* Si7GeSn6 (space group Imm2), at 4 GPa: DFT (r2SCAN) length of lattice vector a 4.105 Å, b 4.132 Å, c 40.97 Å, D<sub>calc</sub> 4.690 g/cm3, nearest-neighbor distance averaged over all atoms 2.491 Å, distance from germanium to the closest atom in its first coordination shell 2.570 Å
* manganese mercury gallium carbide (Mn<sub>4</sub>HgGaC<sub>2</sub>) (space group P-6m2), spin polarisation off: DFT (PBEsol) length of lattice vector a 2.905 Å, c 12.36 Å, D<sub>calc</sub> 9.451 g/cm3, nearest-neighbor distance averaged over all atoms 2.120 Å
* C<sub>16</sub>H<sub>12</sub>N<sub>8</sub>Se<sub>2</sub> (space group P-1), external pressure of 3 GPa: HSE06+D3 length of lattice vector a 5.329 Å, b 7.129 Å, c 9.518 Å, D<sub>calc</sub> 2.232 g/cm3, nearest-neighbor distance averaged over all atoms 1.191 Å, distance from hydrogen to the closest atom in its first coordination shell 1.029 Å
* GaAl6NAs6 (space group Cm), +2.4% uniaxial strain along [100]: DFT (r2SCAN) length of lattice vector a 17.12 Å, b 3.861 Å, c 9.497 Å, D<sub>calc</sub> 3.976 g/cm3, nearest-neighbor distance averaged over all atoms 2.305 Å, distance from nitrogen to the closest atom in its first coordination shell 1.929 Å
* Ta2Mo2S7Te (space group P3m1): r2SCAN+D3(BJ) length of lattice vector a 3.291 Å, c 24.98 Å, D<sub>calc</sub> 6.420 g/cm3, nearest-neighbor distance averaged over all atoms 2.463 Å, distance from molybdenum to the closest atom in its first coordination shell 2.405 Å, longest Mo bond length in the first coordination shell 2.702 Å
* W3MoO12 (space group Pmm2), at 8 GPa: DFT (r2SCAN) length of lattice vector a 5.261 Å, b 10.53 Å, c 3.880 Å, D<sub>calc</sub> 6.487 g/cm3, nearest-neighbor distance averaged over all atoms 1.811 Å, distance from tungsten to the closest atom in its first coordination shell 1.758 Å
* rubidium scandium telluride (RbScTe<sub>2</sub>) (space group P6<sub>3</sub>/mmc): DFT (PBEsol) length of lattice vector a 4.260 Å, c 16.73 Å, D<sub>calc</sub> 4.872 g/cm3, nearest-neighbor distance averaged over all atoms 3.092 Å
* Pb2HgSeTe2 (space group Imm2): DFT (r2SCAN) length of lattice vector a 4.485 Å, b 6.245 Å, c 13.26 Å, D<sub>calc</sub> 8.488 g/cm3, nearest-neighbor distance averaged over all atoms 3.072 Å
* Pb<sub>2</sub>ZnMg<sub>3</sub>S<sub>4</sub>Se<sub>2</sub> (space group P1), (001) biaxial strain, ε = +1.5%: hybrid DFT (HSE06) length of lattice vector a 6.550 Å, b 7.569 Å, c 7.499 Å, D<sub>calc</sub> 4.328 g/cm3, nearest-neighbor distance averaged over all atoms 2.505 Å, distance from magnesium to the closest atom in its first coordination shell 2.434 Å
* GeIn<sub>4</sub>STe<sub>6</sub> (space group P-3m1), (0001) biaxial strain, ε = -1%: r2SCAN+rVV10 length of lattice vector a 4.144 Å, c 23.54 Å, D<sub>calc</sub> 6.307 g/cm3, nearest-neighbor distance averaged over all atoms 2.872 Å, distance from germanium to the closest atom in its first coordination shell 2.935 Å, longest Ge bond length in the first coordination shell 2.935 Å
* W5Te8 (space group C2/m), -0.75% uniaxial strain along [001]: DFT (r2SCAN) length of lattice vector a 12.49 Å, b 7.791 Å, c 8.846 Å, D<sub>calc</sub> 10.32 g/cm3, nearest-neighbor distance averaged over all atoms 2.679 Å, distance from tungsten to the closest atom in its first coordination shell 2.647 Å
* Au<sub>6</sub>Sn<sub>5</sub> intermetallic (space group C2/m): DFT (PBEsol) length of lattice vector a 29.90 Å, b 4.173 Å, c 3.785 Å, D<sub>calc</sub> 12.49 g/cm3, nearest-neighbor distance averaged over all atoms 2.806 Å, lattice angle β of the conventional cell 90.06 °
* cobalt aluminum germanide (Co<sub>4</sub>Al<sub>3</sub>Ge) (space group Pmmm), -3% [001] uniaxial strain: DFT (PBEsol) length of lattice vector a 2.974 Å, b 3.920 Å, c 7.747 Å, D<sub>calc</sub> 7.158 g/cm3, nearest-neighbor distance averaged over all atoms 2.423 Å, distance from aluminum to the closest atom in its first coordination shell 2.418 Å
* IrCu8 (space group I4/mmm): DFT (r2SCAN) length of lattice vector a 7.634 Å, c 3.662 Å, D<sub>calc</sub> 10.90 g/cm3, nearest-neighbor distance averaged over all atoms 2.517 Å
* cesium indium fluoride (Cs<sub>2</sub>InF<sub>5</sub>) (space group P4/mmm): hybrid DFT (HSE06) length of lattice vector a 6.760 Å, c 4.263 Å, D<sub>calc</sub> 4.055 g/cm3, nearest-neighbor distance averaged over all atoms 2.358 Å, distance from cesium to the closest atom in its first coordination shell 3.219 Å, longest Cs bond length in the first coordination shell 3.380 Å
* Fe<sub>3</sub>Co<sub>3</sub>Pt<sub>2</sub> intermetallic (space group Fmmm), (010) biaxial strain, ε = -0.75%: DFT (PBEsol) length of lattice vector a 7.199 Å, b 7.353 Å, c 7.236 Å, D<sub>calc</sub> 12.74 g/cm3, nearest-neighbor distance averaged over all atoms 2.552 Å, distance from iron to the closest atom in its first coordination shell 2.552 Å
* Sc3Hf2ZrRu3Ir3 (space group Imm2), -2.25% biaxial strain in the (010) plane: DFT (r2SCAN) length of lattice vector a 4.466 Å, b 13.95 Å, c 6.304 Å, D<sub>calc</sub> 12.37 g/cm3, nearest-neighbor distance averaged over all atoms 2.731 Å, distance from scandium to the closest atom in its first coordination shell 2.726 Å
* strontium manganese phosphide (SrMnP) (space group P4/nmm): DFT (PBEsol) length of lattice vector a 3.745 Å, c 9.189 Å, D<sub>calc</sub> 4.471 g/cm3, nearest-neighbor distance averaged over all atoms 2.529 Å, distance from strontium to the closest atom in its first coordination shell 3.043 Å, longest Sr bond length in the first coordination shell 3.356 Å
* Ti3Co2RuSi3 (space group Amm2): DFT (r2SCAN) length of lattice vector a 3.672 Å, b 10.45 Å, c 6.208 Å, D<sub>calc</sub> 6.229 g/cm3, nearest-neighbor distance averaged over all atoms 2.408 Å
* HfZrO2Se2 (space group Pmm2), at 2.5 GPa: DFT (PBEsol) length of lattice vector a 3.905 Å, b 3.915 Å, c 7.487 Å, D<sub>calc</sub> 6.668 g/cm3, nearest-neighbor distance averaged over all atoms 2.204 Å, distance from selenium to the closest atom in its first coordination shell 2.663 Å
* RuCoNiSi6 (space group Imm2), at 3 GPa: DFT (r2SCAN) length of lattice vector a 3.757 Å, b 5.535 Å, c 11.41 Å, D<sub>calc</sub> 5.419 g/cm3, nearest-neighbor distance averaged over all atoms 2.307 Å, distance from silicon to the closest atom in its first coordination shell 2.289 Å
* AlIn<sub>2</sub>As<sub>2</sub>Sb (space group P-3m1): DFT (r2SCAN) length of lattice vector a 3.944 Å, c 10.25 Å, D<sub>calc</sub> 6.351 g/cm3, nearest-neighbor distance averaged over all atoms 2.791 Å, distance from aluminum to the closest atom in its first coordination shell 2.680 Å, longest Al bond length in the first coordination shell 2.680 Å
* CrPt<sub>6</sub>Au intermetallic (space group P4/mmm), antiferromagnetic order between adjacent (001) planes: DFT (r2SCAN) length of lattice vector a 3.936 Å, c 7.913 Å, D<sub>calc</sub> 19.23 g/cm3, nearest-neighbor distance averaged over all atoms 2.742 Å
* SrCsCO<sub>3</sub>F (space group P-6m2), (11-20) biaxial strain, ε = -2%: hybrid DFT (HSE06) length of lattice vector a 5.338 Å, c 4.856 Å, D<sub>calc</sub> 4.078 g/cm3, nearest-neighbor distance averaged over all atoms 1.855 Å, distance from strontium to the closest atom in its first coordination shell 2.428 Å, longest Sr bond length in the first coordination shell 2.751 Å